PBEsol+SOC predicts that chromium disilicide in P4/mmm (remark: not the ground state) has a near-Fermi-level density of states (DOS, window half-width ≈ 0.2 eV) of 0.617 states/eV per atom, a maximum atom-resolved spin moment of 1.426 μB and a highest atom-resolved orbital moment m_L in absolute value of 0.001 μB.

DFT-LDA gives C₆H₁₄O₅ in C2 (at 1.5 gigapascals) a CBM effective mass of 3.16 mₑ.

HSE06+D3 gives carbon monoxide in Pnma (at 1 gigapascals) a CBM effective mass of 1.17 mₑ.

DFT (PBEsol) gives Ag₂CdGeTe₄ in I-42m (-4.5% uniaxial strain parallel to [100]) an E_strain of 4.662 meV/atom and a uniaxial stress (tension positive) of -1.013 GPa.

DFT (PBEsol) predicts that MnRh2SeO8 in P2/m (remark: doubtful) has a formation enthalpy of -1.03 eV/atom.

DFT (PBEsol) gives Ru7Rh2Ni in P3m1 (-1.5% biaxial strain in the (0001) plane) a mean atomic volume of 12.8 Å³/atom.

DFT (PBEsol) gives LaRu2GeSi in I4mm a formation enthalpy of -0.79 eV/atom.

CAM-B3LYP gives AuCsO in I4/mmm a theoretical band gap of 5.33 eV.